HSE predicts that the (100) face of SrNi<sub>2</sub>Si<sub>2</sub>N (#139) (5.7 Å slab) has a density of states within about 0.2 eV of the Fermi level of 0.291 states/eV per atom. GGA-PBEsol predicts that the (100) face of TaMo<sub>2</sub>Si<sub>6</sub> (#12) (5.9 Å slab) has a density of states within about 0.2 eV of the Fermi level of 0.407 states/eV per atom. PBEsol+SOC predicts that LuFeNO (#123) has a density of states within about 0.2 eV of the Fermi level of 0.674 states/eV per atom, a largest spin moment on one atom of 3.347 μB and a largest orbital moment on one atom, in size of 0.088 μB. r²SCAN gives the (11-20) face of Ti<sub>3</sub>Ru<sub>4</sub>Zn (#166) (4.3 Å slab) a density of states within about 0.2 eV of the Fermi level of 1.040 states/eV per atom. HSE predicts that the (11-20) face of HfZr<sub>2</sub> (#191) (9.9 Å slab) has a density of states within about 0.2 eV of the Fermi level of 1.029 states/eV per atom. HSE gives LiMnIrO<sub>6</sub> (#149) (remark: doubtful: the run may have ended in a false, metastable or unconverged electronic or spin state) a density of states within about 0.2 eV of the Fermi level of 0.088 states/eV per atom, a spin polarisation near the Fermi level of -98.71 % and a largest spin moment on one atom of 2.626 μB. HSE gives the (110) face of IrRhIn<sub>2</sub> (#225) (11.3 Å slab) a density of states within about 0.2 eV of the Fermi level of 0.344 states/eV per atom. HSE predicts that a (001)-oriented slab of Cr<sub>2</sub>ZrS<sub>4</sub> (ca. 11 Å thick, in the ordered crystal's own setting, outermost S sites occupied by Te) has a density of states within about 0.2 eV of the Fermi level of 0.241 states/eV per atom, a spin polarisation near the Fermi level of 43.32 % and a largest spin moment on one atom of 2.998 μB.